First-principles data

amorphous InGaZnO_x (In/Ga/Zn molar ratio 2/3/1), In atom (neighbours O at 2.09, 2.10, 2.11 and 2.25 Å; nearest metal Ga at 3.24 Å; 2.02 Å from the defect) with the most spin in its sphere at an O vacancy with one H 3.0 Å away (charge 0; as H on metal; the missing O was bonded to 2 In, 1 Ga and 1 Zn; the metals nearest to the vacant site are In at 1.9 Å, In at 2.0 Å, In at 2.6 Å, In at 2.9 Å and In at 3.4 Å)
functional: LAK on r²SCAN geometries
remark: a learned potential made the glass; the structure isn't a minimum in HSE06; this form is never the stable one in HSE06
s contribution to the local spin moment in the PAW sphere: 0.063 electrons
atomic p spin population (PAW sphere): 0.039 electrons
d component of the site-projected spin magnetisation (PAW sphere): 0.013 electrons

amorphous InGaZnO_x (In/Ga/Zn molar ratio 3/2/1), H atom (neighbours Ga at 1.57 Å (which has 3 O), Zn at 1.93 Å (4 O); nearest O at 2.43 and 2.63 Å) at an O vacancy with one H 3.4 Å away (charge 0; as H on metal; the missing O was bonded to 1 Ga and 3 Zn; the metals nearest to the vacant site are Zn at 1.7 Å, Ga at 1.8 Å, Zn at 2.0 Å, In at 3.2 Å and Ga at 3.5 Å)
functional: HSE06 on r²SCAN geometries
remark: a learned potential made the glass; this form is never the stable one in HSE06
s contribution to the local spin moment in the PAW sphere: 0.001 electrons

amorphous InGaZnO4 (cooled at 3 K/ps), O atom (neighbours Ga at 1.89 Å (which has 5 O), In at 2.14 Å (6 O), In at 2.24 Å (4 O), In at 2.28 Å (6 O); 2.93 Å from the defect) at an O vacancy holding one H (charge 0; as H on metal; the missing O was bonded to 2 In and 1 Zn; nearest metals In at 1.9 Å, In at 2.1 Å, Zn at 2.1 Å, Ga at 3.3 Å and Zn at 3.4 Å)
functional: DFT (r2SCAN)
remark: a learned potential made the glass; it may ionize in a larger cell; this form is never the stable one in HSE06
s contribution to the local spin moment in the PAW sphere: 0.006 electrons
atomic p spin population (PAW sphere): 0.030 electrons

amorphous InGaO_x (In/Ga = 1/2), O atom (neighbours Ga at 1.91 Å (which has 4 O), Ga at 1.96 Å (5 O), In at 2.15 Å (4 O); 5.92 Å from the defect) at an O vacancy holding one H (charge 0; as H on metal; the missing O was bonded to 3 Ga; nearest metals Ga at 1.6 Å, Ga at 2.2 Å, Ga at 2.6 Å, Ga at 2.8 Å and Ga at 3.1 Å)
functional: DFT (r2SCAN)
remark: a learned potential made the glass; this form is never the stable one in HSE06
s contribution to the local spin moment in the PAW sphere: 0.006 electrons
atomic p spin population (PAW sphere): 0.068 electrons

amorphous In-Ga oxide (In:Ga = 1:5), O atom (neighbours Ga at 1.85 Å (which has 4 O), Ga at 1.89 Å (4 O), Ga at 1.94 Å (3 O); 3.32 Å from the defect) at an O vacancy with one H 2.1 Å away (charge 0; as H on metal; the missing O was bonded to 3 Ga; the metals nearest to the vacant site are Ga at 1.7 Å, Ga at 2.2 Å, Ga at 2.4 Å, Ga at 3.2 Å and Ga at 3.4 Å)
functional: LAK on r²SCAN geometries
remark: a learned potential made the glass; this form is never the stable one in HSE06
s contribution to the local spin moment in the PAW sphere: 0.009 electrons
atomic p spin population (PAW sphere): 0.055 electrons

amorphous Ga-Zn oxide (Ga:Zn = 2:1), O atom (neighbours Ga at 1.99 Å (which has 6 O), Ga at 2.01 Å (4 O), Zn at 2.08 Å (4 O), Ga at 2.17 Å (5 O); 2.62 Å from the defect) at an O vacancy (charge +1; the missing O was bonded to 2 Ga and 1 Zn; nearest metals Ga at 1.7 Å, Ga at 1.8 Å, Zn at 2.1 Å, Zn at 3.1 Å and Ga at 3.3 Å)
functional: LAK on r²SCAN geometries
remark: a learned potential made the glass; this form is never the stable one in HSE06
s contribution to the local spin moment in the PAW sphere: 0.010 electrons
atomic p spin population (PAW sphere): 0.095 electrons

amorphous Ga-Zn oxide (Ga:Zn = 5:1), Zn atom (neighbours O at 1.91, 2.00 and 2.12 Å; H at 1.73 Å; nearest metal Ga at 3.24 Å; 1.73 Å from the defect) at an O vacancy holding one H (charge 0; as H on metal; the missing O was bonded to 2 Ga and 1 Zn; nearest metals Ga at 1.6 Å, Ga at 1.9 Å, Zn at 2.3 Å, Ga at 3.0 Å and Ga at 3.3 Å)
functional: LAK on r²SCAN geometries
remark: a learned potential made the glass; this form is never the stable one in HSE06
s contribution to the local spin moment in the PAW sphere: 0.025 electrons
atomic p spin population (PAW sphere): 0.029 electrons
d component of the site-projected spin magnetisation (PAW sphere): 0.013 electrons

amorphous GaZnO_x (Ga/Zn = 1/2), Zn atom (neighbours O at 1.93, 2.06, 2.09 and 2.14 Å; nearest metal Zn at 2.76 Å; 2.09 Å from the defect) at an O vacancy holding one H (charge 0; as H on metal; the missing O was bonded to 2 Ga and 1 Zn; nearest metals Ga at 1.7 Å, Ga at 2.0 Å, Zn at 2.1 Å, Zn at 2.5 Å and Zn at 3.4 Å)
functional: LAK on r²SCAN geometries
remark: a learned potential made the glass; this form is never the stable one in HSE06
s contribution to the local spin moment in the PAW sphere: 0.022 electrons
atomic p spin population (PAW sphere): 0.032 electrons
d component of the site-projected spin magnetisation (PAW sphere): 0.016 electrons

amorphous Ga2O3 (a-Ga2O3), H atom (neighbours Ga at 1.66 Å (which has 4 O), Ga at 2.15 Å (4 O); nearest O at 2.47 and 2.52 Å) at an O vacancy holding one H (charge 0; as H on metal; the missing O was bonded to 3 Ga; nearest metals Ga at 2.0 Å, Ga at 2.1 Å, Ga at 2.1 Å, Ga at 3.0 Å and Ga at 3.2 Å)
functional: LAK on r²SCAN geometries
remark: a learned potential made the glass; this form is never the stable one in HSE06
s contribution to the local spin moment in the PAW sphere: 0.001 electrons

amorphous GaZnO_x (Ga/Zn = 1/5), O atom (neighbours Ga at 1.82 Å (which has 4 O), Zn at 1.93 Å (3 O), Zn at 1.95 Å (4 O); 3.51 Å from the defect) at an O vacancy holding one H (charge 0; as H on metal; the missing O was bonded to 4 Zn; nearest metals Zn at 2.0 Å, Zn at 2.0 Å, Zn at 2.1 Å, Zn at 2.3 Å and Zn at 3.5 Å)
functional: LAK on r²SCAN geometries
remark: a learned potential made the glass; it may ionize in a larger cell; this form is never the stable one in HSE06
s contribution to the local spin moment in the PAW sphere: 0.007 electrons
atomic p spin population (PAW sphere): 0.052 electrons

amorphous GaZnO_x (Ga/Zn = 1/1), Ga atom (neighbours O at 1.84, 1.86 and 1.96 Å; H at 1.55 Å; nearest metal Ga at 3.12 Å; 1.55 Å from the defect) at an O vacancy holding one H (charge 0; as H on metal; the missing O was bonded to 2 Ga and 1 Zn; nearest metals Ga at 1.8 Å, Ga at 1.8 Å, Ga at 3.5 Å, Zn at 3.6 Å and Zn at 3.6 Å)
functional: HSE06 on r²SCAN geometries
remark: a learned potential made the glass; this form is never the stable one in HSE06
s contribution to the local spin moment in the PAW sphere: 0.008 electrons
atomic p spin population (PAW sphere): 0.016 electrons
d component of the site-projected spin magnetisation (PAW sphere): 0.010 electrons

amorphous In-Ga-Zn oxide (In:Ga:Zn = 1:4:1), H atom (neighbours Ga at 1.64 Å (which has 3 O), In at 2.20 Å (5 O); nearest O at 2.59 and 2.75 Å) at an O vacancy holding one H (charge 0; as H on metal; the missing O was bonded to 1 In and 2 Ga; nearest metals Ga at 1.7 Å, Ga at 1.9 Å, In at 2.4 Å, Ga at 3.4 Å and Zn at 3.5 Å)
functional: DFT (r2SCAN)
remark: a learned potential made the glass; it may ionize in a larger cell; this form is never the stable one in HSE06
s contribution to the local spin moment in the PAW sphere: 0.027 electrons

amorphous In-Ga-Zn oxide (In:Ga:Zn = 2:1:1), O atom (neighbours Zn at 1.94 Å (which has 4 O), In at 2.06 Å (2 O), In at 2.10 Å (6 O); 3.34 Å from the defect) at an O vacancy holding one H (charge 0; as H on metal; the missing O was bonded to 1 In, 1 Ga and 1 Zn; nearest metals Ga at 1.7 Å, Zn at 1.9 Å, In at 2.5 Å, In at 3.7 Å and In at 3.9 Å)
functional: DFT (r2SCAN)
remark: a learned potential made the glass; it may ionize in a larger cell; this form is never the stable one in HSE06
s contribution to the local spin moment in the PAW sphere: 0.006 electrons
atomic p spin population (PAW sphere): 0.057 electrons